Computed values

compound & space group & system & method & result \\
\hline
TiIrCu & Cmcm & - & HSEsol & electronic density of states near the Fermi level (within about 0.2 eV) 0.184 states/eV per atom \\
titanium gallium germanide Ti4GaGe & P4/mmm & - & optB88-vdW & electronic density of states near the Fermi level (within about 0.2 eV) 0.649 states/eV per atom \\
Mg-Au-Zn compound MgAuZn & Imma & - & optB86b-vdW & electronic density of states near the Fermi level (within about 0.2 eV) 0.256 states/eV per atom \\
YCo2Si2 & I4/mmm & on the lattice of YAu2Si2 & WC & electronic density of states near the Fermi level (within about 0.2 eV) 0.669 states/eV per atom; spin polarization near EF 20.39 %; highest spin magnetic moment among all atomic sites 0.593 μ_B \\
Ca-Au-Mg compound Ca2AuMg & P4/mmm & in the unit cell of Ca2AuAg & HISS+SOC & electronic density of states near the Fermi level (within about 0.2 eV) 0.594 states/eV per atom; Fermi-surface average of vF 5.390 10⁵ m/s \\
Cd-Hf-Zn compound CdHfZn4 & P6/mmm & - & r2SCAN meta-GGA & electronic density of states near the Fermi level (within about 0.2 eV) 0.275 states/eV per atom; Drude plasma energy ħω_p averaged over directions 5.749 eV; intraband plasma frequency ωp (E ∥ ab) 5.426 eV; c-axis Drude plasma frequency 6.346 eV; ⟨ρλ⟩ (orientational average) 13.35 10⁻¹⁶ Ω m²; ab-plane ρ × λ 14.43 10⁻¹⁶ Ω m² \\
HfVC & Fmmm & - & r2SCAN meta-GGA & electronic density of states near the Fermi level (within about 0.2 eV) 0.586 states/eV per atom; Drude plasma energy ħω_p averaged over directions 4.316 eV; ⟨ρλ⟩ (orientational average) 10.81 10⁻¹⁶ Ω m² \\
titanium zinc nitride Ti2ZnN & P63/mmc & -1% equibiaxial strain in (0001) & HSE06 hybrid DFT & electronic density of states near the Fermi level (within about 0.2 eV) 0.353 states/eV per atom; strain energy per atom 3.347 meV atom⁻¹; average in-plane stress (tensile positive) -4.144 GPa \\
L12 niobium trialuminide & - & - & HSE06 hybrid DFT & electronic density of states near the Fermi level (within about 0.2 eV) 0.466 states/eV per atom; Fermi-surface average of vF 5.592 10⁵ m/s \\
Ag-Al compound AgAl7 & P2/m & - & SG4 & electronic density of states near the Fermi level (within about 0.2 eV) 0.388 states/eV per atom \\
NiAs-type titanium(II) sulfide & - & [11-20]–[1-100] shear strain: +3% & vdW-DF2 & electronic density of states near the Fermi level (within about 0.2 eV) 0.844 states/eV per atom; Fermi-surface average of vF 2.333 10⁵ m/s; strain energy per atom 1.538 meV atom⁻¹; shear stress τ 1.228 GPa \\
barium magnesium silver germanide BaMgAgGe2 & I-4m2 & - & r²SCAN+D3(BJ) & electronic density of states near the Fermi level (within about 0.2 eV) 0.251 states/eV per atom \\